Calculated properties

Within HSE12s, Ba₂PrRuO₆ (space group I4/mmm) is found to have a magnetic moment per atom of 0.3 μB per atom.
Au₃CuIn₂ (space group P3m1) was studied in BEEF-vdW, where its average DOS within approximately ±0.2 eV of the Fermi level equals 0.326 states/eV per atom.
ordered Mg₀.₂₅Zn₀.₇₅O (space group Pmc2₁) (strained +4.5% in shear between [010] and [001]) was studied in r2SCAN+D4, where its electron band mass equals 0.25 mₑ.
NbAg₂ (space group Immm) was studied in PBEsol (remark: without LO-TO splitting), where its highest optical phonon frequency at Γ equals 181 cm-1.